Computed values

Calculations on Zr3MgN (Cmcm) with DFT (r2SCAN) yield a mean Bader charge (Mg) of 1.17 e, a mean Bader charge (Zr) of 0.32 e and a mean Bader charge (N) of -2.13 e.
Calculations on Zn3Co3Mn2 (Pmmm) with DFT (r2SCAN) yield an absorption of a small sphere in water (400 to 700 nm) of 16 μm²/μm³ and an absorption of a small sphere in water (700 to 1350 nm) of 4.8 μm²/μm³.